Calculated properties

zinc-blende GaSb (F-43m), Rh on Ga's site by r2SCAN+rVV10 with HSE06 band edges => minimum stable charge state -1 e
ScAl7N8 (Cm), interstitial Mo, an ordered alloy by r2SCAN with HSE06 band edges (remark: a lower state may be missing; a charge may not be stable) => minimum stable charge state -3 e
zinc-blende ZnTe, zinc-site vanadium by hybrid DFT (HSE06) (remark: a charge may not be stable; this method missed its lab check) => minimum stable charge state -1 e
bixbyite La$_2$O$_3$, oxygen-site boron (B$_\text{O}$) by hybrid DFT (HSE06) (remark: a charge may not be stable; a further charge may be stable) => minimum stable charge state -3 e
cubic ordered Mg$_{0.75}$Cd$_{0.25}$Te (P$\bar{4}$3m, #215), magnesium-site platinum (Pt$_\text{Mg}$), atomically ordered alloy by hybrid DFT (HSE06) (remark: a charge may not be stable) => minimum stable charge state -2 e
2H-MoTe2 (P63/mmc), Pb on Mo's site by hybrid DFT (HSE06) (remark: a charge may not be stable) => minimum stable charge state -2 e
hawleyite (CdS), cadmium-site palladium (Pd$_\text{Cd}$) by hybrid DFT (HSE06) => minimum stable charge state -1 e
orthorhombic Si$_2$CN$_4$ (Aea2, #41), carbon-site ruthenium (Ru$_\text{C}$) by hybrid DFT (HSE06) (remark: a further charge may be stable; the carriers may be the host's own; a charge may not be stable) => minimum stable charge state -4 e
cubic ordered Ga$_{0.75}$Al$_{0.25}$P (P$\bar{4}$3m, #215), aluminum-site arsenic (As$_\text{Al}$), atomically ordered alloy by r2SCAN with HSE06 band edges (remark: a charge may not be stable) => minimum stable charge state -1 e
ordered Hf$_{0.5}$Zr$_{0.5}$O$_2$ (P2$_1$, #4), hafnium-site gadolinium (Gd$_\text{Hf}$), atomically ordered alloy by r2SCAN with HSE06 band edges (remark: this method missed its lab check) => minimum stable charge state -1 e
rhombohedral perovskite LaAlO$_3$, aluminum-site titanium (Ti$_\text{Al}$) by hybrid DFT (HSE06) (remark: a charge may not be stable; this method missed its lab check) => minimum stable charge state -1 e
zinc-blende CdTe (F$\bar{4}$3m, #216), cadmium-site niobium (Nb$_\text{Cd}$) by r2SCAN+rVV10 with HSE06 band edges (remark: a further charge may be stable) => minimum stable charge state 0.00 e
cubic CaF$_2$ (Fm$\bar{3}$m, #225), chromium interstitial (Cr$_\text{i}$) by DD-RSH-CAM (remark: a lower state may be missing; a further charge may be stable; this method missed its lab check) => minimum stable charge state -4 e